compound; space group; method; remark; me* [m0]
LiCaCl3; R3c; PBEsol; -; 0.44
LiScPb2O6; R3; BLYP; -; 0.43
AuCs2I; R-3m, no. 166; WC; -; 0.42
AsB4NP2; R3m, no. 160; r²SCAN; doubtful: the gap is so narrow that the bands may be inverted; 0.30
CaSnN2; P4/nmm; TASK; -; 0.26
InSnTe; R-3m; HSE06; -; 0.05
Li2AgAuHfS4; I222; r²SCAN; -; 0.37
O8PbSiSn5; Imm2, no. 44; PBEsol; -; 0.46
CdK2O4Sn; I-4, no. 82; r2SCAN+D3(BJ)-ATM; -; 0.39
In2LiSbTe2; I-4m2, no. 119; rev-vdW-DF2; doubtful: the gap is so narrow that the bands may be inverted; 0.04
Al2Ga5InO12; P1, no. 1; PBEsol; -; 0.26
As2GeO8Sr; C2/m, no. 12; mTASK; -; 0.56